| Crystal | Space group | Case | Functional | Remark | Result | measured |
|---|---|---|---|---|---|---|
| ordered In<sub>0.5</sub>Al<sub>0.5</sub>Se | C2/c, #15 | - | GGA-PBEsol | - | B<sub>0</sub> 22 GPa | - |
| Ta3Nb5N8 | P-6m2 | Mo substituting for Ta (site 1 of 2), 16.7% Mo | r²SCAN | - | cell parameter a 2.960 Å; c-axis lattice parameter 22.36 Å; average nearest-neighbor distance at the 6-coordinate dopant site 2.187 Å; per-atom volume change ΔV/V<sub>0</sub> -0.297 % | - |
| ordered InP<sub>0.75</sub>As<sub>0.25</sub> | P3m1, #156 | - | PBEsol+D3(BJ) | doubtful: the gap is so narrow that the bands may be inverted | m<sub>e</sub>* 0.03 m0 | - |
| InGa<sub>6</sub>P<sub>3</sub>Sb<sub>4</sub> | Cm, #8 | neutral Sb-on-Ga antisite (Sb<sub>Ga</sub>) (site 1 of 6), periodic cell with 42 atoms | HSE | - | computed HOMO-LUMO gap 0.036 eV | - |
| Pd2NiAg3Sn2 | Pm | Pt substituting for Pd (site 2 of 2), 1 in 8 | GGA-PBEsol | - | average DOS within approximately ±0.4 eV of the Fermi level 0.481 states/eV per atom | - |
| TiPt6In | P4/mmm | neutral In vacancy, 32-atom cell | r²SCAN | - | average outward relaxation of the first-neighbor shell around the defect -0.054 Å; max. displacement of host atoms 0.063 Å | - |
| MnAg<sub>3</sub>S<sub>4</sub>(100) slab | I-42m, #121 | film 11.2 angstroms in thickness | HSE12s | - | net magnetization 0.25 Bohr magnetons per atom | - |
| Mg<sub>5</sub>Cu(10-10) slab | P-62m, #189 | film 18.4 angstroms in thickness | GGA-PBEsol | - | average DOS within approximately ±0.2 eV of the Fermi level 0.399 states/eV per atom | - |
| ZnSe(100) slab | P4<sub>2</sub>/mnm, #136 | film 10.3 angstroms in thickness | GGA-PBEsol | - | EA 3.97 eV | ZnSe (cubic, F-43m): electron affinity 4.09 eV |
| Ti<sub>12</sub>InSn<sub>3</sub> | Pmmm, #47 | neutral missing Ti atom (V<sub>Ti</sub>) (site 1 of 5), periodic cell with 32 atoms | HSE | - | average DOS within approximately ±0.4 eV of the Fermi level 1.005 states/eV per atom | - |
| Ag<sub>3</sub>Te(0001) slab | P6<sub>3</sub>/mmc, #194 | film 9.5 angstroms in thickness | PET-MAD-S 1.6 (machine-learned potential) | - | surface energy per unit area 0.62 J m⁻² | - |
| YSc<sub>3</sub>In<sub>2</sub>N<sub>6</sub> | C2, #5 | C-on-N substitution (C<sub>N</sub>) (site 1 of 3), 1 of 18 replaced | HSE | - | ΔE<sub>sub</sub> 3.98 eV | - |